formula & symmetry & case & measured & method & result \\
\hline
wolframite-type indium vanadate & P2/c & - & InVO4 (phase not stated): density 4.61 g/cm³ (crystalline phase) & r²SCAN+rVV10 & density 5.84 g/cm³; energy above competing phases 29 meV/atom; cohesive energy 5.45 eV/atom \\
orthorhombic BaCdZnO$_3$ & Imm2 & - & - & r²SCAN & density 6.81 g/cm³; energy above competing phases 53 meV/atom; cohesive energy 4.06 eV/atom \\
cubic Hg$_3$O$_2$F$_2$ & I2$_1$3 & - & - & r²SCAN+rVV10 & density 10.37 g/cm³; energy above competing phases 84 meV/atom; cohesive energy 2.29 eV/atom \\
SrIr2Al2 & I4/mmm & no spin & - & r²SCAN & density 9.18 g/cm³; cohesive energy 5.39 eV/atom; states at Fermi level 0.436 per eV per atom \\
orthorhombic MgCoGa$_2$ & Pnma & - & - & r²SCAN & density 6.15 g/cm³; energy above competing phases -11 meV/atom; cohesive energy 3.24 eV/atom; states at Fermi level 0.16 per eV per atom \\
BaTh3Ag2Ge4 & R-3m & - & - & r²SCAN & density 8.31 g/cm³; cohesive energy 4.81 eV/atom; states at Fermi level 0.311 per eV per atom \\
triclinic Be$_3$HCO$_3$(OH) & P1 & - & - & r²SCAN & density 2.60 g/cm³; energy above competing phases 107 meV/atom; cohesive energy 5.50 eV/atom \\
cubic indium(I) iodide & Fm$\bar{3}$m & - & InI (Cmcm): cohesive energy 2.35 eV per atom; InI (orthorhombic, Cmcm): density 5.32 g/cm³ (298 K) & r²SCAN & density 4.73 g/cm³; energy above competing phases 37 meV/atom; cohesive energy 2.33 eV/atom \\
monoclinic Rb$_4$Zr$_6$SbTe$_{11}$ & Pm & - & - & r²SCAN & density 5.10 g/cm³; cohesive energy 4.07 eV/atom; states at Fermi level 0.385 per eV per atom \\
orthorhombic KLiO & Cmce & - & - & r²SCAN & density 2.36 g/cm³; cohesive energy 3.32 eV/atom \\
trigonal CaBe$_2$P$_2$ & P$\bar{3}$m1 & - & - & r²SCAN & density 2.49 g/cm³; energy above competing phases -120 meV/atom; cohesive energy 4.15 eV/atom \\
orthorhombic NaNb$_2$O$_4$ & Pmm2 & - & - & r²SCAN & density 5.00 g/cm³; cohesive energy 6.18 eV/atom; states at Fermi level 0.28 per eV per atom \\